r2SCAN run on amorphous InGaZnO4 with a low mass density of 5.53 g cm⁻³, In atom (bonded to 6 O at 2.14 to 2.32 Å), quenched sample no. 7, free of defects (remark: such values missed their lab check, which had only other elements; a learned potential made the glass; the sign means little, as η is near 1) finished: ¹¹⁵In quadrupolar coupling constant C_Q = 149 MHz, quadrupolar asymmetry parameter η_Q = 0.93